First-principles data

compound; space group; theory; formation energy from the elements [eV atom⁻¹]
NaPrPb₆; P6₃/mmc; r²SCAN; -0.32
Li₂Lu₂FeO₅; P2₁/m; r²SCAN; -2.75
Rb₆Mn₇F₂₀; C2/m; r²SCAN+U; -2.99
actinium oxybromide; P4/nmm; optB86b-vdW; -3.14